Computed values

Calculations on cubic (B1) Al0.67Sc0.33N with 8.33% cation-site Hf and 8.33% anion-site C substitution (no applied stress, one SQS realization with cell contents Al28Sc16Hf4C4N44) with r²SCAN+rVV10 yield an effective coordination number of Al of 5.7, an average bond length of Al of 2.088 Å, an effective coordination number of Sc of 5.9, an average bond length of Sc of 2.184 Å, an effective coordination number of Hf of 5.9 and an average bond length of Hf of 2.177 Å.
Calculations on an O atom (bonded to 1 In and 3 Zn at 1.94 to 2.27 Å) in In-Ga-Zn oxide (amorphous, 2:1:3 metal atomic ratio) (defect-free quenched configuration #3) with HSE06 on r²SCAN geometries (remark: such values missed their lab check; a learned potential made the glass) yield a ¹⁷O quadrupole coupling constant (C_Q) of 1.12 MHz.
With harmonic transition-state theory on r²SCAN+rVV10//rev-vdW-DF2, we obtain for the reaction NiCp(NO)* → Ni(cyclo[CCHCHCHCH])(NO)* + H* on Ni/Si-terminated NiSi(111) precovered with 5.2 Cl per nm² (slab area 1.16 × 10⁻¹⁴ cm² per cell) (remark: the same calculation in rev-vdW-DF2 missed its lab check on clean surfaces' barriers; the layer rearranges into a higher form than its reference, and a lower one may exist; the barrier may be too high, as the path starts above the reactants' lowest state; the search may have missed a lower arrangement of the layer; may be too fast, as any rise to the separated fragments isn't counted) a log10 k_fwd (s⁻¹) at 200 °C of -12.3, a log10 k_fwd (s⁻¹) at 300 °C of -7.8 and a log10 k_fwd (s⁻¹) at 400 °C of -4.7.
With r²SCAN+rVV10//rev-vdW-DF2, we obtain for cyclo[CH(SiI)CHCHCHCH]* dissociation to (Cp)* and SiI* over Si-terminated C49 TiSi2(021) (indexed with a < c < b) (remark: not checked against measurements) a reaction energy relative to isolated adsorbed species, without coadsorbate interactions of 0.06 eV.
Calculations on Cr dissolved in Nb4N3 (space group I4/mmm) (Δμi ≤ 0 and vacancy E_f ≥ 0 as the only bounds on the rich limits, no limits from other compounds) with RPBE on r²SCAN geometries (remark: the same calculation in r2SCAN missed its lab check) yield a Q (V_Nb mechanism, equilibrium, Nb-rich, from the most stable site) of 4.42 eV and a Q (V_Nb mechanism, equilibrium, N-rich, from the most stable site) of 3.04 eV.
Calculations on interstitial Si inside the layer of free-standing monolayer WSi2N4 with rev-vdW-DF2 yield a ground-state charge for electron chemical potential at midgap of 0.00 e.
With optB86b-vdW on r²SCAN geometries, we obtain for Ga diffusion via vacancies in cobalt disilicide (CoSi2) (space group Fm-3m) (substitutional on the Si site, paired with V_Si) (remark: not checked against measurements; a structure wasn't relaxed in its final electronic state) a solute–vacancy binding energy (positive = attractive) of 0.09 eV.
Calculations on an O atom (bonded to 2 In and 1 Zn; 2.97 Å from the defect) at an O vacancy holding one H (charge +1; as H on metal; the missing O was bonded to 2 In and 1 Zn; nearest metals In at 2.0 Å, Zn at 2.1 Å, In at 2.1 Å, Zn at 2.9 Å and Ga at 3.6 Å) in amorphous In-Ga-Zn oxide (In:Ga:Zn = 2:1:2) with DFT (r2SCAN) (remark: such values missed their lab check; a learned potential made the glass) yield a ¹⁷O quadrupole coupling constant (C_Q) of 5.07 MHz and an asymmetry ηQ of the quadrupole coupling tensor of 0.32.
With CCSD(T)//ωB97X-D3(BJ), we obtain for the gas-phase ligand-exchange reaction PtF6 + SiCl4 → PtClF5 + SiCl3F (remark: not checked against measurements; strong spin-orbit coupling is left out) an enthalpy of reaction at 298 K of -136.8 kJ/mol.
Calculations on the gas-phase abstraction ScCp2Cl + H → ScCp2 + HCl with ωB97X-D3(BJ) yield a Sc Hirshfeld charge (first product) of 0.34 e, a new H–Cl bond length in the second product of 1.28 Å and a Mayer bond order of the new H-Cl bond in the second product of 0.99.
Calculations on the band of the antisymmetric N-C stretch of CH3 bonded to N (mixed with the rock of CH3 bonded to N; one mode per cell) at the reacting site after the step SiMe3(NMe2) → SiMe3* + NMe2* on bare Ag(111) (1.2 nm² cell) with r²SCAN+rVV10 (remark: not checked against measurements; the product may have lower forms) yield an IR intensity per cell with the field normal to the surface of 0.0 km/mol.
With transition-state theory on r²SCAN+rVV10, we obtain for a Cu adatom on Nb(100) (remark: this method missed its lab check on barriers) a rate constant k_hop(25 °C) per path, easiest direction of 1.6 s⁻¹, a rate constant k_hop(100 °C) per path, easiest direction of 470 s⁻¹, a rate constant k_hop(250 °C) per path, easiest direction of 300000 s⁻¹ and a rate constant k_hop(400 °C) per path, easiest direction of 1.1e+07 s⁻¹.
Calculations on V_S + F near the interface of amorphous HfO2 on single-layer WS2 (within 1L WS2, 1.5 Å away from interface no. 1) with HSE06+D3(BJ) (remark: one site in one model; includes a wider rearrangement of the stack; its depth differs with its charge; this method missed its lab check) yield a CTL (0/-2) referenced to the VBM of single-layer WS2 of 1.78 eV.
With PBEsol ΔSCF on r²SCAN geometries, we obtain for a pair made of a Hf atom occupying an Al lattice site and a Sr atom occupying a La lattice site in rhombohedral LAO (charge 0, atom: Sr with 12 O at 2.54 to 3.00 Å and 2 Al at 3.18 to 3.24 Å, part of the defect) (remark: such values missed their lab check, which had only other elements) a Sr 3d core-level shift with respect to Sr_La in the -1 charge state of 0.21 eV.
Calculations on a pair made of an Al atom occupying an In lattice site and a Zn atom occupying an In lattice site in bixbyite indium(III) oxide (space group Ia-3) (charge 0, spin 1/2, on the In site with 6 O at a mean 2.18 Å and the In site with 6 O at a mean 2.19 Å, about C1 symmetry, nucleus: In with 6 O at 2.13 to 2.27 Å, 4.89 Å from the atom with the most spin) with DD-PBE0 on HSE06 geometries (remark: a lower, rearranged state exists) yield a N↑ − N↓ in the atom's Voronoi cell of 0.000 electrons.
With PBEsol on HSE06 geometries, we obtain for a pair made of a B atom occupying a Si lattice site and a Mg atom occupying a Si lattice site in 4H-silicon carbide (space group P6_3mc) (4H polytype, charge 0, spin 3/2, on the quasi-cubic site of Si and the quasi-cubic site of Si, about C1 symmetry, nucleus: Si with 4 C at 1.85 to 1.88 Å, 5.08 Å from the atom with the most spin) (remark: the ground state is unsure; the isotropic part lacks core polarization) a Fermi-contact hyperfine coupling a for silicon-29 of 6.19 MHz and a ²⁹Si anisotropic hyperfine parameter b (with A∥ = a + 2b) of -0.43 MHz.
With r²SCAN-D4//ωB97X-D3(BJ), we obtain for the gas-phase protolysis Ru(MeCp)2 + HCl → Ru(MeCp)Cl + MeCpH (MeCpH: 1-methylcyclopentadiene) (remark: the same calculation in ωB97M-V missed its lab check on activation energies; the saddle lies below the separated products) an enthalpy of activation at 298 K (singlet pathway, from separated reactants) of 115.0 kJ/mol.
Calculations on perovskite BaZrO3 with 1 Ga_Zr and 1 Nb_Zr substitutions in 8 formula units (lowest-energy configuration found, relaxed to zero stress, space group C2/m) with r²SCAN+rVV10 (remark: not checked against measurements; its symmetry isn't settled) yield an effective coordination number of Zr of 6, a Δr_max(Zr) from the ideal site of 0.00 Å, an average Nb bond length of 2.003 Å, a shortest Nb bond length of 1.991 Å, an effective coordination number of Nb of 6 and a Δr_max(Nb) from the ideal site of 0.00 Å.
Calculations on polar orthorhombic Hf0.5Zr0.5O2 (space group Pca2_1) with 6.25% of the cations replaced by La and 3.12% by W (zero external stress, one Zr15Hf14La2WO64 SQS supercell, one domain, index 1 for the long axis and 3 for the polar axis, pointing along P relative to fluorite) with hybrid DFT (HSE06) (remark: not checked against measurements) yield a piezoelectric charge coefficient (d33) of -2.5 pm/V, a piezoelectric charge coefficient (d31) of -14.8 pm/V, a piezoelectric charge coefficient (d32) of -1.8 pm/V, a piezoelectric charge coefficient (d15) of -8.9 pm/V, a piezoelectric charge coefficient (d24) of 3.9 pm/V and an effective thin-film piezoelectric constant d33,f, clamped in plane, along c of -5.36 pm/V.
With r²SCAN on HSE06 geometries, we obtain for Ni on Hf's site in HfSiO4 (space group I41/amd) (charge 0, spin 1, about C1 symmetry, nucleus: Si with 4 O at 1.61 to 1.64 Å, 3.58 Å from the atom with the most spin) a N↑ − N↓ in the atom's Voronoi cell of 0.004 electrons.
With rev-vdW-DF2, we obtain for the reaction SiH4* → SiH3* + H* on Si-terminated PtSi(011) (axes b < a < c) precovered with 3.8 CH3 per nm² (slab area 1.58 × 10⁻¹⁴ cm² per cell) a stretched Si-H bond length in the TS geometry (bond breaking) of 1.69 Å, a ν‡ (magnitude of the imaginary frequency, fixed slab) of 275 1/cm, a q_Bader(ads) at the TS of -0.23 e and an E_ZPE(TS) − E_ZPE(IS) of -0.04 eV.
With LDA on PBEsol geometries, we obtain for amorphous Ru36Mo54N10 (melt-quenched) (remark: a learned potential made the glass) a DOS at the Fermi level of 0.82 states/(eV atom).
Calculations on a pair made of a Sr atom occupying a Hf lattice site and a Sr atom occupying a Hf lattice site in hafnia (HfO2) (space group Pca2_1) (charge 0, spin 1, about C1 symmetry, nucleus: O with 3 Hf at 2.12 to 2.22 Å and 1 O at 2.23 Å, 5.15 Å from the atom with the most spin) with hybrid DFT (HSE06) (remark: the electron may be partly the host's own) yield a ¹⁷O Fermi contact term of -30.3 MHz, a ¹⁷O anisotropic HFCC A_aniso (A∥ = A_iso + 2A_aniso) of -36.9 MHz, a ¹⁷O quadrupolar coupling constant CQ of -6.11 MHz, an asymmetry of the EFG tensor of 0.13, a N↑ − N↓ in the atom's Voronoi cell of 0.453 electrons and a local s-channel spin population (PAW-sphere projection) of 0.011 electrons.
With ωB97M-V//ωB97X-D3(BJ), we obtain for the gas-phase protolysis W(CH3O)F5 + CH3OH → W(CH3O)2F4 + HF (remark: this method missed its lab check on activation energies) an enthalpy of activation at 298 K (singlet pathway, from separated reactants) of 49.4 kJ/mol.